Simulation summary

Formula, Space group, System, Method, Remark, Result
amorphous In-Ga-Zn oxide (In:Ga:Zn = 1:1:4), -, "O atom (bonded to 2 In and 2 Zn; 3.09 Å from the defect) at interstitial H (charge -1; as H on metal; nearest metals Zn at 1.6 Å, Zn at 1.7 Å, In at 2.9 Å, In at 2.9 Å and Zn at 3.0 Å)", r2SCAN, such values missed their lab check; a learned potential made the glass; usually not the lowest form at this charge, ¹⁷O quadrupolar coupling constant C_Q -2.49 MHz; quadrupole asymmetry parameter η 0.82
"ZnO(10-10) (wurtzite), fluorinated, 11.9 F per square nanometre", -, "F atom (in F6W; bonded to W, and to 2 Zn of the surface) of reacted WF6 (split into F5W (on O and Zn) and F (on Zn)), surface concentration Γ = 0.75 nm⁻²", HSE06 ΔSCF on r2SCAN+rVV10 geometries, "not checked against measurements; the surface is metastable, as it has a lower form; other products may be lower", F 1s core-electron binding energy shift (ΔCEBE) relative to F bound to W in an isolated WF6 molecule -1.25 eV
Hf(HF)(NH)F3 adsorbed on the Hf/N termination of HfN(100), -, -, rev-vdW-DF2, -, net Bader charge of the adsorbate -1.06 e; work function change upon adsorption at one adsorbate per 1.03 nm² 0.30 eV; top harmonic vibrational frequency of the adsorbed species 3461 cm-1
bare (111) surface of bixbyite In2O3, -, "band of the antisymmetric Mo-O stretch of O bonded to In and Mo (2 modes per cell) at the reacting site after the step MoO2Cl2 → MoO2Cl* + Cl*, in-plane cell area of 1.8 nm²", PBEsol, "not checked against measurements; other bonds also changed, which the equation doesn't show; the product may have lower forms; rough, from few k-points", in-plane IR intensity per cell (x + y) 990 km/mol
ZnO (P63mc) with V on 6.25% of the Zn sites (2.6×10²¹ cm⁻³), -, "periodic array of neutral dopants, at the undoped r2SCAN lattice, no spin-orbit coupling", LAK on r2SCAN geometries, the same calculation in HSE06 missed its lab check, "free-carrier optical mass for light polarised along c (rigid-band host, equal electron concentration) 0.567 m₀; optical effective mass perpendicular to the c axis (undoped host, rigid bands, same electron concentration) 0.586 m₀"
single Cu atom on free-standing monolayer 1H-WSe2 with a single W vacancy, -, -, rev-vdW-DF2 on r2SCAN+rVV10 geometries, not checked against measurements; assumes that the spin changes freely; leaving the opening costs more, "activation energy for passing through the sheet from above, starting from the landing site 0.10 eV; penetration barrier from below, relative to the landing site 0.10 eV"
ZnSe, -, "Cl replacing Se complexed with N replacing Se, charge 0, Cs symmetry, local vibrational mode: the highest of 4, mainly a stretch of Zn-N", r2SCAN, -, Δω_harm (¹⁴N → ¹⁵N at the defect N) -18.2 cm-1
P vacancy near the Al2O3/In-terminated InP(001) interface, -, "2.0 Å deep in InP, measured from interface 1 (upper cation-terminated (001) face of InP against Al2O3), 4 In neighbours", TASK, one site in one model; one charge is only metastable; includes a wider rearrangement of the stack; the same calculation in HSE06 missed its lab check, +3/+1 trap level above the InP valence band edge -0.28 eV; +2/+1 trap level above the InP valence band edge -0.68 eV
Si(100)-(2×1):Cl with Cl–Si–Si–Cl dimers, -, "C atom (in C4H11O3P; bonded to 3 H and C) of reacted BuPO3H2 (bonded to the surface, from which Cl came loose), surface concentration Γ = 0.42 nm⁻²", r2SCAN ΔSCF on r2SCAN+rVV10 geometries, "its lab check passed, but had no case like this; other products may be lower", "C 1s core ionization energy (relative to the vacuum level of the surface with no adsorbate, calibrated using one experimental peak) 290.23 eV"
HfZrO4, Pc, "La on Hf's site next to interstitial H, polar orthorhombic phase, Hf and Zr in alternate (001) planes, charge -1, spin 1/2, about C1 symmetry, nucleus: Hf with 7 O at 2.07 to 2.20 Å, 3.39 Å from the atom with the most spin", PBEsol on HSE06 geometries, hardly checked against measurements for such a metal; this charge is never the stable one; the isotropic part lacks core polarization, isotropic component of the ¹⁷⁷Hf hyperfine tensor -3.66 MHz; dipolar ¹⁷⁷Hf hyperfine coupling constant T (A∥ = a_iso + 2T) 2.05 MHz
aqueous-phase scission of the silicon–oxygen bond in SiF3-OSiH3 (a molecular model for SiO2) by the OH⁻ ion, -, "associative pathway, 6 additional explicit waters, etchant concentration 1 mol/L", r2SCAN-D4/SMD//B3LYP-D4, this method missed its lab check, largest free energy barrier at 25 °C measured from the reactants or any preceding minimum 42.6 kJ/mol; log10 of the Eyring rate constant per bond (s⁻¹) at 25 °C and 1 M etchant 5.3
amorphous indium-zinc oxide (1:1 In:Zn), -, "random O atom, defect-free", r2SCAN with a full core hole, such values missed their lab check; a learned potential made the glass, "mean O K-edge absorption onset over 56 sites (cross-section threshold 0.25 Mb, 1 eV broadening, calibrated to the measured ZnO peak) 531.66 eV; O K-edge XANES onset energy (minimum across 56 sites, 0.25 Mb cross-section criterion, 1 eV broadening, energy scale aligned with the measured ZnO peak) 530.75 eV; highest O K-edge XAS onset energy among 56 sites (at a cross section of 0.25 Mb, broadened by 1 eV, aligned to the experimental ZnO peak) 532.30 eV; standard deviation (1σ) of the O K-edge absorption onset over 56 sites 0.38 eV; mean O K-edge leading-edge position at 0.25 Mb for the 3 sites with 2 In and 1 Zn in the first coordination shell (1 eV broadening, calibrated to the experimental ZnO peak position) 531.02 eV; mean O K-edge leading-edge position at 0.25 Mb for the 20 sites with 2 In and 2 Zn in the first coordination shell (1 eV broadening, calibrated to the experimental ZnO peak position) 531.80 eV"